Crystal	Symmetry	System	Method	Remark	Result
gallium nitride	-	hydrogen-aluminum pair (H_i–Al_Ga), charge -1	r2SCAN	-	average Bader charge of 2 Ga atoms 3.4 Å from the defect center 1.61 e; Q_Ga (Bader, single atom at r = 3.5 Å from the defect centre) 1.61 e
beta-Ga2O3	C2/m	vacancy of O, charge 0, on the O site with 3 Ga at 1.84 to 1.94 Å, atom: Ga with 5 O at 1.90 to 2.03 Å, 2.1 Å from the defect	r2SCAN	the vacancy's electrons may be shared out unevenly	net Bader charge on Ga in the ground state 1.89 e; defect-induced change in the Bader charge on gallium -0.11 e